Simulation summary

Compound  Space group  Theory  Result
Cu4YSi2  Cmmm  DFT-r2SCAN  volume per atom 14 Å³ per atom
Pt4Ni3Co  I4/mmm  DFT-r2SCAN  formation enthalpy -0.1 eV per atom